NbZrHfN3 in P63mc by PET-OMat-S (machine-learned potential) => volume 12 Å³/atom